La-substituted wurtzite AlN (16.7% cation-site substitution), (0001) film at -2% biaxial strain, one quasi-random Al40La8N48 cell, lowest unconstrained path found for polarization reversal in 48 formula units by r2SCAN (remark: not checked against measurements) => transition-state energy for polarization switching, relative to the initial polar state 38.2 meV per formula unit
Hf0.5Zr0.5O2 in the polar orthorhombic Pca2_1 structure with La replacing 6.25% and Y replacing 6.25% of the cations, charge-balanced by vacancies on 3.12% of the O sites, stress-free, one quasi-random Hf14Zr14La2Y2O62 cell, lowest unconstrained path found for polarization reversal in 32 formula units by HSE06 on r²SCAN+rVV10 geometries (remark: not checked against measurements; the saddle is unconfirmed) => transition-state energy for polarization switching, relative to the initial polar state 70.2 meV per formula unit
Hf0.5Zr0.5O2:Ce (Pca2₁, Ce on 6.25% of cation sites), (111) film at -1% biaxial strain, one quasi-random Hf15Zr15Ce2O64 cell, uniform polarization reversal through the tetragonal structure by LDA (remark: not checked against measurements) => transition-state energy for polarization switching, relative to the initial polar state 47.8 meV per formula unit, E_reversed − E_initial (dopants fixed in place) 6.1 meV per formula unit, half of the polarisation reversal 2P_s along the c-axis 55.7 μC/cm2
wurtzite GaN with Hf on 18.8% of the cation sites and compensating vacancies on 6.25% of the cation sites, stress-free, one quasi-random Ga36Hf9N48 cell, uniform polarization reversal through the layered hexagonal structure by PBEsol (remark: not checked against measurements) => transition-state energy for polarization switching, relative to the initial polar state 220.5 meV per formula unit, E_reversed − E_initial (dopants fixed in place) -3.5 meV per formula unit, half of the polarisation reversal 2P_s along the c-axis 109.6 μC/cm2
wurtzite-type GaN containing Hf at 12.5% of cation sites and charge-balancing cation vacancies at 4.17% of cation sites, stress-free, one quasi-random Ga40Hf6N48 cell, uniform polarization reversal through the layered hexagonal structure by r²SCAN+rVV10 (remark: not checked against measurements) => transition-state energy for polarization switching, relative to the initial polar state 308.5 meV per formula unit, E_reversed − E_initial (dopants fixed in place) 0.1 meV per formula unit, half of the polarisation reversal 2P_s along the c-axis 121.4 μC/cm2
polar orthorhombic (Pca21) ZrO2 with Ce on 12.5% of the cation sites, stress-free, one quasi-random Zr28Ce4O64 cell, uniform polarization reversal with the polar and spacer layers swapping roles by r2SCAN (remark: not checked against measurements) => transition-state energy for polarization switching, relative to the initial polar state 24.6 meV per formula unit, E_reversed − E_initial (dopants fixed in place) 5.0 meV per formula unit, half of the polarisation reversal 2P_s along the c-axis 45.5 μC/cm2
B-substituted wurtzite GaN (16.7% cation-site substitution), (0001) film at 0% biaxial strain, one quasi-random Ga40B8N48 cell, lowest unconstrained path found for polarization reversal in 48 formula units by LDA (remark: not checked against measurements) => transition-state energy for polarization switching, relative to the initial polar state 117.2 meV per formula unit
wurtzite GaN with Lu on 8.33% of the cation sites, stress-free, one quasi-random Ga44Lu4N48 cell, lowest unconstrained path found for polarization reversal in 48 formula units by LDA (remark: not checked against measurements) => transition-state energy for polarization switching, relative to the initial polar state 105.7 meV per formula unit